Relaxed structures from a DFT study of these cases:
- dicarbonyl(methylcyclopentadienyl)(nitrosyl)molybdenum adsorbed on amorphous WO3 with 4.1 OH per nm² (a model of tungsten's native oxide)
- the reaction O-H* + Mo(MeCp)(CO)2(NO) → O-Mo(CO)2(NO)* + MeCpH (Mo(MeCp)(CO)2(NO) = dicarbonyl(methylcyclopentadienyl)(nitrosyl)molybdenum) on amorphous WO3 with 4.1 OH per nm² (a model of tungsten's native oxide)
- the reaction Mo(MeCp)(CO)2(NO) → Mo(MeCp)(CO)(NO)* + CO (Mo(MeCp)(CO)2(NO) = dicarbonyl(methylcyclopentadienyl)(nitrosyl)molybdenum) on amorphous WO3 with 4.1 OH per nm² (a model of tungsten's native oxide)
- the reaction Mo(MeCp)(CO)2(NO) → Mo(CO)2(NO)* + MeCp* (Mo(MeCp)(CO)2(NO) = dicarbonyl(methylcyclopentadienyl)(nitrosyl)molybdenum) on amorphous WO3 with 4.1 OH per nm² (a model of tungsten's native oxide)

They can include metastable forms and reference structures, such as a clean host or a free molecule. Learned potentials proposed many of the starting structures, and made any amorphous part.

A slab (C7H13MoNO77W24), relaxed in r2SCAN+rVV10 with the first 41 atoms held:
123
Lattice="13 0 0 -6.5 11.2583 0 0 0 32.5" pbc="T T F"
O 9.265 6.312 6
O 4.03 7.802 6.834
O 5.083 1.396 6.901
O 6.802 7.093 6.996
W 8.525 6.497 7.505
O 9.619 2.319 7.848
W 5.19 7.299 7.954
O -4.59 11.031 8.09
O 8.461 4.839 8.161
O -3.351 7.589 8.39
W 5.209 1.922 8.495
O -0.436 8.037 8.541
O 4.078 3.421 8.591
O 6.772 2.964 8.651
O 0 2.267 8.779
O 4.562 5.848 8.786
O 1.914 5.646 9.039
W 8.707 3.062 9.056
O 5.324 8.605 9.173
O 6.236 0.538 9.312
O -2.498 9.727 9.434
O 3.776 1.086 9.534
O 7.17 6.813 9.628
W -1.751 8.041 9.59
W 3.143 4.679 9.686
W -3.952 10.958 9.659
O -5.116 9.355 10.006
O -2.032 6.262 10.066
O 8.383 1.628 10.191
O 9.856 3.882 10.182
O 2.038 3.284 10.321
W 0.402 2.379 10.408
O 1.269 0.734 10.642
W 6.707 8.163 10.662
O -0.513 4.042 10.75
W 7.045 0.512 11.014
O 11.819 1.503 11.228
O 2.555 7.682 11.188
O 1.342 10.29 11.179
O 3.686 5.254 11.291
O -0.996 8.367 11.286
O 5.685 9.846 11.311
W -1.919 4.938 11.436
O 5.263 7.312 11.651
O 5.387 0.159 11.765
O -3.498 10.376 11.794
O 9.224 5.701 12.009
O 7.748 7.866 12.188
W 5.141 11.242 12.231
O -1.008 6.118 12.435
W 3.572 7.027 12.368
O 7.239 1.692 12.508
O 3.26 1.669 12.629
O 3.48 10.973 12.725
O 0.579 2.735 12.844
O 10.653 3.739 12.778
W 3.896 0.127 12.949
W -0.702 8.179 13.171
W 8.755 6.78 13.336
O 1.01 8.8 13.294
O -2.728 7.689 13.389
O 2.314 6.064 13.53
O 3.579 8.458 13.564
O -1.395 9.684 13.73
O 6.153 11.177 13.677
O 4.618 5.854 14.102
O 7.247 5.878 14.055
O 5.32 0.93 14.264
W 6.808 1.916 14.319
O 8.661 2.898 14.349
O 7.955 0.057 14.441
O 6.084 3.498 14.373
W 2.396 9.803 14.377
W 0.719 3.207 14.515
O 2.573 3.564 14.463
O -3.733 10.914 14.535
O 11.036 1.803 14.631
O 9.69 5.455 14.625
W 10.19 3.721 14.679
O -0.811 4.192 14.741
O -0.483 7.186 14.742
H -0.839 6.286 14.832
O 8.129 8.238 14.781
W 3.029 5.306 15.116
O 3.979 10.495 15.318
W 6.06 5.508 15.447
O 0.498 1.739 15.493
W 11.781 0.497 15.645
W -4.677 9.787 15.589
O 1.825 9.033 15.81
O 1.269 4.691 15.972
H 2.227 7.598 16.116
O 7.124 1.864 16.226
O 4.4 4.677 16.169
O 2.756 6.752 16.196
O 6.732 10.482 16.154
O 6.048 6.994 16.264
H 4.029 0.905 16.413
H 0.637 5.3 16.387
H -0.289 10.511 16.362
O 10.25 3.511 16.522
H 7.639 1.156 16.627
H 7.238 3.573 16.637
O 7.122 4.55 16.627
H 10.647 2.788 17.046
O -3.687 9.45 16.989
O 11.359 1.071 17.206
O -1.096 6.223 17.294
C -0.52 10.461 17.417
C 4.141 1.044 17.488
H 4.61 2.021 17.632
N -1.598 7.259 17.593
H 3.154 1.079 17.953
C -1.506 11.24 18.092
Mo -2.088 8.877 18.191
H 0.871 8.879 18.164
C 0.079 9.581 18.371
C -1.53 10.825 19.444
C -0.548 9.798 19.626
C -3.1 8.05 19.682
H -2.178 11.224 20.211
O -3.567 7.586 20.626
H -0.297 9.317 20.559

A slab (C2H5MoNO78W24), relaxed in r2SCAN+rVV10 with the first 41 atoms held:
111
Lattice="13 0 0 -6.5 11.2583 0 0 0 32.5" pbc="T T F"
O 9.265 6.312 6
O 4.03 7.802 6.834
O 5.082 1.396 6.901
O 6.802 7.093 6.996
W 8.525 6.497 7.505
O 9.619 2.319 7.848
W 5.19 7.299 7.954
O -4.59 11.031 8.09
O 8.461 4.839 8.161
O -3.351 7.589 8.39
W 5.209 1.922 8.495
O -0.436 8.037 8.542
O 4.078 3.421 8.591
O 6.772 2.964 8.651
O 0 2.267 8.779
O 4.562 5.848 8.786
O 1.914 5.646 9.039
W 8.707 3.062 9.056
O 5.324 8.605 9.173
O 6.236 0.538 9.312
O -2.498 9.728 9.434
O 3.776 1.086 9.534
O 7.17 6.813 9.628
W -1.751 8.041 9.59
W 3.144 4.679 9.686
W -3.952 10.958 9.659
O -5.116 9.355 10.006
O -2.032 6.262 10.066
O 8.383 1.628 10.191
O 9.856 3.882 10.182
O 2.038 3.284 10.321
W 0.402 2.379 10.408
O 1.269 0.734 10.642
W 6.707 8.163 10.662
O -0.513 4.042 10.75
W 7.045 0.512 11.014
O 11.819 1.503 11.228
O 2.555 7.682 11.188
O 1.342 10.29 11.179
O 3.686 5.254 11.292
O -0.996 8.367 11.286
O 5.692 9.827 11.343
W -1.923 4.937 11.466
O 5.263 7.296 11.643
O 5.369 0.168 11.724
O -3.51 10.406 11.756
O 9.24 5.73 12.036
O 7.743 7.869 12.201
W 5.118 11.239 12.231
O -0.987 6.119 12.44
W 3.576 7.037 12.366
O 7.216 1.646 12.52
O 3.264 1.721 12.58
O 3.464 10.972 12.733
O 10.625 3.784 12.791
W 3.876 0.17 12.911
O 0.591 2.834 12.917
W -0.716 8.173 13.172
W 8.762 6.782 13.382
O -2.702 7.67 13.413
O 0.997 8.708 13.37
O 2.338 5.999 13.472
O 3.565 8.432 13.589
O -1.409 9.699 13.644
O 12.595 0.004 13.688
O 4.61 5.81 14.047
O 7.181 5.875 13.972
O 5.282 0.91 14.236
W 6.785 1.872 14.339
O 8.599 2.828 14.284
O 6.07 3.465 14.391
O -3.787 10.953 14.433
O 7.939 0.017 14.475
W 2.402 9.777 14.46
W 0.665 3.257 14.595
O 9.575 5.472 14.733
O 10.9 1.782 14.814
O 2.553 3.492 14.758
W 10.127 3.596 14.766
O -0.577 7.181 14.825
O -0.953 4.083 14.851
O 8.24 8.195 14.87
H -1.388 6.69 15.033
W 3.043 5.3 15.093
O 3.985 10.443 15.337
W 6.039 5.479 15.37
H 0.462 5.822 15.452
O 0.385 1.784 15.561
O 1.079 5.062 15.568
W -4.613 9.828 15.586
W 11.782 0.454 15.752
O 1.819 9.001 15.875
O 4.441 4.669 16.15
O 6.755 10.472 16.137
O 7.087 1.844 16.242
O 2.882 6.744 16.192
O 6.027 6.964 16.184
H 2.291 7.544 16.237
O 9.935 3.648 16.531
O 7.268 4.558 16.549
H 7.284 3.569 16.578
H 7.611 1.159 16.67
O -3.57 9.721 16.917
Mo 9.227 5.534 17.178
O 11.365 0.859 17.339
C -2.014 6.309 17.596
N 8.399 7.028 17.754
O -0.986 6.743 17.871
O 7.796 7.921 18.199
C 9.17 4.97 19.049
O 9.148 4.657 20.151

A slab (C8H13MoNO78W24), relaxed in r2SCAN+rVV10 with the first 41 atoms held:
125
Lattice="13 0 0 -6.5 11.2583 0 0 0 32.5" pbc="T T F"
O 9.265 6.312 6
O 4.03 7.802 6.834
O 5.083 1.396 6.901
O 6.802 7.093 6.996
W 8.525 6.497 7.505
O 9.619 2.319 7.848
W 5.19 7.299 7.954
O -4.59 11.031 8.09
O 8.461 4.839 8.161
O -3.351 7.589 8.39
W 5.209 1.922 8.495
O -0.436 8.037 8.541
O 4.078 3.421 8.591
O 6.772 2.964 8.651
O 0 2.267 8.779
O 4.562 5.848 8.786
O 1.914 5.646 9.039
W 8.707 3.062 9.056
O 5.324 8.605 9.173
O 6.236 0.538 9.312
O -2.498 9.727 9.434
O 3.776 1.086 9.534
O 7.17 6.813 9.628
W -1.751 8.041 9.59
W 3.143 4.679 9.686
W -3.952 10.958 9.659
O -5.116 9.355 10.006
O -2.032 6.262 10.066
O 8.383 1.628 10.191
O 9.856 3.882 10.182
O 2.038 3.284 10.321
W 0.402 2.379 10.408
O 1.269 0.734 10.642
W 6.707 8.163 10.662
O -0.513 4.042 10.75
W 7.045 0.512 11.014
O 11.819 1.503 11.228
O 2.555 7.682 11.188
O 1.342 10.29 11.179
O 3.686 5.254 11.291
O -0.996 8.367 11.286
O 5.652 9.804 11.26
W -1.922 4.942 11.462
O 5.286 7.286 11.645
O 5.406 0.165 11.785
O -3.472 10.366 11.789
O 9.287 5.687 12.126
O 7.774 7.829 12.187
W 5.095 11.221 12.154
O -0.97 6.132 12.427
W 3.575 7.042 12.372
O 7.295 1.681 12.518
O 3.247 1.622 12.671
O 0.613 2.643 12.704
O 3.441 11.01 12.697
O 10.757 3.741 12.804
W 3.887 0.084 12.998
W -0.662 8.159 13.153
O 1.031 8.709 13.299
W 8.741 6.824 13.408
O -2.714 7.682 13.473
O 3.653 8.514 13.518
O 2.374 6.156 13.563
O 6.135 11.221 13.55
O -1.334 9.658 13.712
O 2.637 3.695 14.082
O 4.701 5.845 14.17
O 7.397 5.76 14.188
O 5.359 0.913 14.267
W 6.858 1.856 14.326
O 7.978 0.017 14.441
O 8.738 2.949 14.357
W 0.865 3.121 14.365
O 6.146 3.447 14.426
W 2.527 9.83 14.419
H -0.385 6.126 14.582
O -3.626 10.853 14.578
O 11.216 1.875 14.685
W 10.317 3.612 14.72
O -0.526 4.223 14.676
O -0.512 7.076 14.797
O 8.048 8.199 14.791
O -3.03 5.444 14.865
W 3.105 5.235 15.109
O 0.696 1.631 15.34
O 4.039 10.557 15.284
W 6.133 5.409 15.534
W 12.058 0.396 15.606
O 1.935 8.971 15.793
W -4.276 9.581 15.753
O 6.835 10.358 15.85
O 1.676 4.187 16.099
H 2.199 7.513 16.099
O -2.807 8.678 16.114
O 7.262 1.787 16.22
O 4.449 4.591 16.19
O 2.62 6.605 16.204
O 6.131 6.875 16.385
H 7.886 1.129 16.545
O 10.353 3.401 16.583
Mo -1.874 6.809 16.557
H 7.294 3.448 16.689
O 7.152 4.424 16.722
H 1.155 4.515 16.851
H 1.783 0.764 17.042
H 10.794 2.655 17.034
O 11.704 0.952 17.192
H 4.015 2.091 17.232
N -0.975 5.433 17.247
H 5.431 1.063 17.482
C -4.159 11.244 17.537
C 4.467 1.359 17.902
O -0.348 4.644 17.867
C -3.235 6.39 17.936
C -0.82 7.815 17.868
C -4.651 9.929 17.948
C 3.594 0.18 18.106
H 7.296 9.724 18.107
O -0.122 8.295 18.642
O 9.014 6.067 18.738
H 4.682 1.849 18.856
C -3.644 9.424 18.872
C -2.616 10.319 18.954
H -3.715 8.482 19.392
H -1.71 10.202 19.531

A slab (C2H5MoNO78W24), relaxed in r2SCAN+rVV10 with the first 41 atoms held:
111
Lattice="13 0 0 -6.5 11.2583 0 0 0 32.5" pbc="T T F"
O 9.265 6.312 6
O 4.03 7.802 6.834
O 5.083 1.396 6.901
O 6.802 7.093 6.996
W 8.525 6.497 7.505
O 9.619 2.319 7.848
W 5.19 7.299 7.954
O -4.59 11.031 8.09
O 8.461 4.839 8.161
O -3.351 7.589 8.39
W 5.209 1.922 8.495
O -0.436 8.037 8.541
O 4.078 3.421 8.591
O 6.772 2.964 8.651
O 0 2.267 8.779
O 4.562 5.848 8.786
O 1.914 5.646 9.039
W 8.707 3.062 9.056
O 5.324 8.605 9.173
O 6.236 0.538 9.312
O -2.498 9.727 9.434
O 3.776 1.086 9.534
O 7.17 6.813 9.628
W -1.751 8.041 9.59
W 3.143 4.679 9.686
W -3.952 10.958 9.659
O -5.116 9.355 10.006
O -2.032 6.262 10.066
O 8.383 1.628 10.191
O 9.856 3.882 10.182
O 2.038 3.284 10.321
W 0.402 2.379 10.408
O 1.269 0.734 10.642
W 6.707 8.163 10.662
O -0.513 4.042 10.75
W 7.045 0.512 11.014
O 11.819 1.503 11.228
O 2.555 7.682 11.188
O 1.342 10.29 11.179
O 3.686 5.254 11.291
O -0.996 8.367 11.286
O 5.7 9.838 11.321
W -1.928 4.951 11.444
O 5.278 7.305 11.646
O 5.382 0.185 11.755
O -3.496 10.415 11.779
O 9.261 5.714 12.034
O 7.779 7.878 12.174
W 5.139 11.237 12.233
O -0.991 6.105 12.436
W 3.572 7.033 12.374
O 7.223 1.702 12.496
O 3.253 1.702 12.65
O 3.488 10.962 12.722
O 10.667 3.733 12.794
O 0.595 2.9 12.918
W 3.882 0.153 12.96
W -0.727 8.16 13.187
W 8.734 6.792 13.367
O -2.701 7.661 13.444
O 0.989 8.669 13.373
O 2.357 6.002 13.452
O 3.569 8.449 13.583
O -1.392 9.698 13.657
O 6.142 11.216 13.68
O 7.242 5.884 14.011
O 4.638 5.84 14.071
O 5.323 0.914 14.256
W 6.809 1.901 14.312
O 8.621 2.881 14.309
O 6.079 3.469 14.393
O 1.436 11.253 14.394
W 2.41 9.768 14.457
O -3.722 10.92 14.52
W 0.723 3.273 14.603
O 9.676 5.426 14.645
O 10.955 1.754 14.671
W 10.161 3.683 14.655
O 2.599 3.507 14.762
O -0.569 7.166 14.844
O 8.203 8.202 14.818
O -0.942 4.038 14.949
W 3.12 5.325 15.099
H -1.394 6.718 15.084
H 0.491 5.846 15.373
O 3.966 10.463 15.356
O 0.453 1.768 15.519
O 1.115 5.094 15.519
W 6.135 5.488 15.507
W -4.659 9.797 15.606
W 11.776 0.489 15.677
O 1.792 9.025 15.877
O 6.714 10.467 16.125
O 7.233 1.727 16.231
O 4.475 4.696 16.197
O 2.919 6.779 16.179
H 2.301 7.554 16.228
O 6.071 7.015 16.253
H 7.376 0.815 16.511
O 7.265 4.586 16.543
O 9.961 3.403 16.585
H 10.635 2.873 17.048
O -3.734 9.572 17.006
O 11.377 1.066 17.235
Mo 8.051 3.15 17.829
N 8.698 1.799 18.841
C 6.385 3.072 18.882
C 8.723 4.432 19.168
O 9.092 0.911 19.488
O 5.433 3.03 19.519
O 9.102 5.158 19.971
